Q: What does HSE give for In3AsSe3 in P3m1?
A: The theoretical VBM–CBM gap is 0.1 eV.

Task: estimate the r²SCAN result for ThTaN3 in R-3c.
Answer: theoretical VBM–CBM gap 1.0 eV

Q: What does GGA-PBE give for NbTc2Si (niobium technetium silicide) in Fm-3m?
A: The theoretical VBM–CBM gap is 0.0 eV.

Q: What does HSE give for CaLa2GeI4 in P-3m1?
A: The theoretical VBM–CBM gap is 0.7 eV.

Q: What does HSE give for LuCuTe2 (lutetium copper telluride) in P2/m?
A: The theoretical VBM–CBM gap is 0.8 eV.

Task: estimate the HSE result for LiW2N4H3 in R3m.
Answer: theoretical VBM–CBM gap 1.4 eV

Q: What does HSE give for Li9Br7Cl2 in Fm-3m?
A: The theoretical VBM–CBM gap is 6.4 eV.

Q: What does GGA-PBE give for the K-Tl compound KTl2 in Imma?
A: The theoretical VBM–CBM gap is 0.0 eV.

Task: estimate the r²SCAN result for the Lu-Pd-Pb compound Lu2Pd2Pb in P4/mbm.
Answer: theoretical VBM–CBM gap 0.0 eV

Q: What does HSE give for K2SnAs2O6 in R-3m?
A: The theoretical VBM–CBM gap is 3.9 eV.

Task: estimate the HSE result for ordered In0.25Ga0.75Se in R3m.
Answer: theoretical VBM–CBM gap 1.6 eV

Task: estimate the HSE result for SbAsO3 in R3m.
Answer: theoretical VBM–CBM gap 4.0 eV